Calculated properties

crystal & space group & case & theory & calculated bandgap energy [eV] & experiment \\
\hline
antiperovskite Mg3NAs & Pm-3m & at 2.5 GPa & HSE & 2.31 & - \\
WC$_2$ & R$\bar{3}$m & - & BEEF-vdW & 0.00 & - \\
RbNaMgO$_2$ & C2/c & 5 GPa & r²SCAN & 3.87 & - \\
SnGeSi$_4$ & I$\bar{4}$m2 & +3.6% shear, axes [110] and [001] & GAM & 0.42 & - \\
ordered CaI$_{1.25}$Cl$_{0.75}$ & Cm & - & r2SCAN+D3(BJ) & 4.24 & - \\
Ta$_3$NbW$_2$Ru$_2$ & Pmm2 & - & vdW-DF-cx & 0.00 & - \\
LaLu$_3$O$_6$ & Pmn2$_1$ & biaxial ε$_∥$ = +2%, (100) plane & r2SCANh & 3.72 & - \\
Ti$_6$AgSn$_2$ & P$\bar{6}$2m & - & HSE & 0.00 & - \\
Al3GaSnSb2Te & Cm & - & r2SCAN+rVV10 & 0.98 & - \\
Sr$_2$ZnO$_2$Br$_2$ & C2/m & - & MGGAC & 4.73 & - \\
CdSnZn$_2$Te$_4$ & I$\bar{4}$ & under uniaxial strain of +0.75% in the [001] direction & GW (G₀W₀@HSE06) & 1.22 & - \\
ordered ZnSe$_{0.125}$Te$_{0.875}$ & P3m1 & biaxial ε$_∥$ = -2%, (10$\bar{1}$0) plane & GW (G₀W₀@r2SCAN) & 1.81 & - \\
Ba$_2$Ga$_3$Si & P6/mmm & biaxial ε$_∥$ = -3%, (11$\bar{2}$0) plane & rSCAN & 0.00 & - \\
Pd$_2$CuSn$_4$ & R$\bar{3}$m & biaxial ε$_∥$ = +0.8%, (10$\bar{1}$0) plane & HSE12 & 0.00 & - \\
Ti$_4$Ni$_3$ & P6/mmm & - & BLYP & 0.00 & - \\
tetragonal WO$_3$ & P4/nmm & +1.5% shear, axes [001] and [110] & optB88-vdW & 0.56 & unstrained WO3 (P21/c): band gap 2.6 eV (bulk) \\